According to MACE-MPA-0 (machine-learned potential), WRu2Co3 (space group P3m1, #156) has an elastic tensor component C44 of 82.99 GPa.
At the PET-OMat-S (machine-learned potential) level, GeFe2O4 (space group I-42m, #121) (remark: not the ground state; doubtful: it relaxed to a cell whose proportions differ from the given one's by over 8%) shows an elastic tensor component C44 of 29.60 GPa.